Within MACE-MPA-0 (machine-learned potential), K2AuBr4 [P4/mmm] is found to have an elastic constant C44 of 4.67 GPa, a Poisson's ratio (Hill average) of 0.283, a longitudinal speed of sound in a polycrystal of 2.109 km/s, a transverse speed of sound in a polycrystal of 1.160 km/s and an elastic Debye temperature of 115.7 K.